| Compound | Space group | Functional | Remark | Result |
|---|---|---|---|---|
| C₁₉H₃₀I₂N₅Rh | P1, No. 1 | DFT-HSE06 | - | theoretical least direct gap 4.38 eV; theoretical band gap with spin-orbit coupling 4.15 eV; theoretical least direct gap with spin-orbit coupling 4.15 eV |
| Hf₃O₈Ti | P1̄, No. 2 | GW (G0W0 from r2SCAN) | - | theoretical least direct gap 4.96 eV; quasiparticle weight at valence top 0.76; quasiparticle weight at conduction bottom 0.74; theoretical band gap with spin-orbit coupling 4.89 eV; theoretical least direct gap with spin-orbit coupling 4.96 eV |
| Ca₆N₂Te₃ | I4/mmm, No. 139 | DFT-HSE06 | - | theoretical least direct gap 2.02 eV; theoretical band gap with spin-orbit coupling 1.92 eV; theoretical least direct gap with spin-orbit coupling 1.92 eV |
| As₂LiMnO₇ | P1, No. 1 | r2SCAN+U | - | theoretical least direct gap 1.47 eV |
| AgBaF₁₁Zr₂ | I4₁/a, No. 88 | DFT-HSE06 | - | theoretical least direct gap 5.69 eV; theoretical band gap with spin-orbit coupling 5.61 eV |
| K2NaTlP2 | Ibam | DFT-HSE06 | - | theoretical least direct gap 1.37 eV; theoretical band gap with spin-orbit coupling 1.37 eV; theoretical least direct gap with spin-orbit coupling 1.37 eV |
| O₄PuTh | R3̄m, No. 166 | DFT-HSE06 | - | theoretical least direct gap 3.30 eV |
| GaLi₄O₆Ta | C2, No. 5 | DFT-HSE06 | - | theoretical least direct gap 5.93 eV; theoretical band gap with spin-orbit coupling 5.78 eV; theoretical least direct gap with spin-orbit coupling 5.88 eV |
| Tl3La2PmS6 | C2/m | DFT-HSE06 | 4f levels left out | theoretical least direct gap 2.80 eV |
| Tl2CaGeBr6 | R3 | DFT-HSE06 | - | theoretical least direct gap 3.93 eV; theoretical band gap with spin-orbit coupling 3.78 eV; theoretical least direct gap with spin-orbit coupling 3.78 eV |
| As₂Cs₃NaRb₂ | P3m1, No. 156 | DFT-HSE06 | - | theoretical least direct gap 0.67 eV; theoretical band gap with spin-orbit coupling 0.38 eV |
| C22H24CoN4O8 | P-1 | DFT-HSE06 | - | theoretical least direct gap 4.01 eV |
| C7H3N2NaO6 | P3121 | DFT-HSE06 | - | theoretical least direct gap 3.60 eV; theoretical band gap with spin-orbit coupling 3.57 eV |
| C₁₆H₁₂CdO₅ | P2/c, No. 13 | DFT-HSE06 | - | theoretical least direct gap 2.67 eV; theoretical band gap with spin-orbit coupling 2.52 eV |
| C7H9N2NaO6 | P-1 | DFT-HSE06 | - | theoretical least direct gap 2.17 eV; theoretical band gap with spin-orbit coupling 2.17 eV |
| Ce₂MnSe₆Tl₂ | C2/m, No. 12 | DFT-HSE06 | - | theoretical least direct gap 1.21 eV; theoretical band gap with spin-orbit coupling 1.10 eV |
| AsBr₆CuFr₂ | Fm3̄m, No. 225 | DFT-HSE06 | - | theoretical least direct gap 2.34 eV; theoretical band gap with spin-orbit coupling 1.01 eV; theoretical least direct gap with spin-orbit coupling 2.20 eV |
| K₂O₆PbRh₂ | C2/m, No. 12 | DFT-HSE06 | - | theoretical least direct gap 2.75 eV; theoretical band gap with spin-orbit coupling 2.35 eV; theoretical least direct gap with spin-orbit coupling 2.74 eV |
| BaFe₂HoO₅ | Pmma, No. 51 | DFT-HSE06 | 4f levels left out | theoretical least direct gap 2.01 eV |
| Ag₂Ba₂S₅U | C2/m, No. 12 | DFT-HSE06 | - | theoretical least direct gap 2.23 eV |
| AgPaSe₃ | C2/m, No. 12 | DFT-HSE06 | - | theoretical least direct gap 1.78 eV; theoretical band gap with spin-orbit coupling 1.64 eV; theoretical least direct gap with spin-orbit coupling 1.64 eV |
| CrCuSe₄Zr | Imma, No. 74 | DFT-r2SCAN | - | theoretical least direct gap 0.07 eV |
| Cs₄F₁₀Fe₃ | Cmce, No. 64 | r2SCAN+U | - | theoretical least direct gap 3.13 eV |
| Tl3WBr2Cl6 | P-1 | DFT-HSE06 | - | theoretical least direct gap 0.88 eV |
| Cl₆Cs₂KTl | Fm3̄m, No. 225 | r2SCAN+rVV10 | - | theoretical least direct gap 2.94 eV; theoretical band gap with spin-orbit coupling 2.93 eV |
| CaF₆GaRb | Imma, No. 74 | DFT-HSE06 | - | theoretical least direct gap 8.28 eV; theoretical band gap with spin-orbit coupling 8.28 eV |
| LiCdAsS4 | I-4 | DFT-HSE06 | - | theoretical least direct gap 3.45 eV; theoretical band gap with spin-orbit coupling 3.22 eV |
| NaCa2Si3O8(OH) | P-1 | DFT-HSE06 | - | theoretical least direct gap 6.79 eV; theoretical band gap with spin-orbit coupling 6.76 eV |
| Sr2MnPtO6 | I4/m | DFT-HSE06 | - | theoretical least direct gap 0.75 eV |
| Tl2TcI2Cl4 | C2/m | DFT-HSE06 | - | theoretical least direct gap 2.19 eV |
| CdO₆PbSe₂ | R3̄, No. 148 | DFT-HSE06 | - | theoretical least direct gap 4.32 eV; theoretical band gap with spin-orbit coupling 3.86 eV; theoretical least direct gap with spin-orbit coupling 3.86 eV |
| AgMnPaS4 | Imma | DFT-HSE06 | - | theoretical least direct gap 1.85 eV; theoretical band gap with spin-orbit coupling 1.70 eV |